When the aqueous equilibrium [Sn(HO2)2(OH)4]²⁻ + H2O2 ⇌ [Sn(HO2)3(OH)3]²⁻ + H2O (ligand, in any protonation state: peroxide) is calculated with PBE0-D3(BJ)/SMD//B3LYP-D4 with 12 explicit outer waters (remark: not checked against measurements, and ωB97M-V/SMD's mean absolute error on binding constants is 1.8 log units), the common logarithm of the reaction equilibrium constant at 25 °C is 3.1.
When the inversion domain boundary of the type IDB* on (10-10) in InN (space group P63mc) (under 3% tensile strain along the plane's normal, counting the work against that constant stress, repeated every 32 Å) is calculated with HSE06 on r²SCAN geometries (remark: not checked against measurements; a shift away from the gap comes only from the repetition), the calculated narrowing of the energy gap E_g is -0.010 eV, the valence band maximum relative to that of the perfect crystal is 0.002 eV and the conduction band minimum relative to that of the pristine bulk is 0.012 eV.